crystal  symmetry  system  theory  remark  ΔE_sub [eV]
chalcopyrite CuAlS2  I-42d  Sb substituting for Cu, 1 in 10  GGA-PBEsol  -  3.05
SrGa2Te4  Cccm  barium-for-strontium substitution, 1 out of 4  r2SCAN+SOC  doubtful: it includes the strain energy of another functional's geometry  -0.39